{"compound": "Al", "space_group": "Fm-3m, No. 225", "system": "decohesion at a (111) layer of chromium atoms substituting for aluminum, Cr areal density 3.63 nm⁻², i.e. 1 per 4 in-plane primitive cells, uncharged cell, interlayer spacing 2.30 Å at the cut", "method": "DFT (r2SCAN)", "remark": "not checked against measurements", "change in the rigid work of separation per Cr atom (from the pure crystal's) [eV]": 0.19, "peak traction (in rigid separation) [GPa]": 14.6, "relative change in the peak traction (from the pure crystal's) [%]": 7.2}